{"compound": "amorphous SiO2 with an areal fluorine density of 4.1 atoms/nm²", "system": "etch step (*O)3SiF + HF(g) + HF(g) → (*O)2SiF2 + *OH + HF(g) (HF breaking the Si-O back bond, with a second HF as the proton's relay), at the Si that starts bonded to F at 1.56, O at 1.61, O at 1.62 and O at 1.64 Å, whose 1.64 Å bond breaks, 1.45 nm² cell", "method": "r2SCAN+rVV10", "remark": "one patch of a glass that a learned potential made; one site of one small amorphous model; the surface is metastable, as it has a lower form", "Si-F distance at the transition state (a bond that the reaction forms) [Å]": 1.86, "F-H distance at the transition state (a bond that the reaction forms) [Å]": 1.14, "O-H distance at the transition state (a bond that the reaction forms) [Å]": 1.16, "F-H distance at the TS (shorter of the two bonds cleaved) [Å]": 1.15, "transition-state F-H bond length, longer of the two bonds broken [Å]": 1.19, "scissile Si–O bond length in the transition structure [Å]": 1.78}
{"compound": "slab of Si(111) whose top-layer atoms are each capped with one H", "system": "etch step (*Si)SiI3 + HF(g) → *SiH + SiI3F(g) (HF breaking the last Si-Si back bond), 1.15 nm² cell", "method": "r2SCAN+rVV10", "Si-F distance at the transition state (a bond that the reaction forms) [Å]": 1.98, "Si-H distance at the transition state (a bond that the reaction forms) [Å]": 1.77, "scissile F–H bond length in the transition structure [Å]": 1.21, "TS bond distance of the Si–Si bond cleaved in the reaction [Å]": 2.87, "lower limit of the transition-state imaginary vibrational frequency [1/cm]": 1050}